First-principles data

## cubic copper (Cu) (space group No. 225), pair of substitutional F and S atoms on the Cu sublattice, supercell of 108 sites, pair distance 3.02 Å, ideal sites 3.57 Å apart, 4 shared host neighbours
r2SCAN meta-GGA results
remark: this method missed its lab check on indium's pairs in Cu and Ag
binding energy Eb (positive values indicate an attractive interaction): 0.311 eV